Computed values

DFT-PBEsol gives Cu-for-Si substitution at the Σ9 (221)[1-10] symmetric tilt grain boundary in CaF2-structured CoSi2 (1 solute atom per 1.27 nm²) (remark: not checked against measurements) an E_seg at the most stable segregation site, relative to a substitutional site in bulk CoSi2 (negative if bound) of -0.62 eV.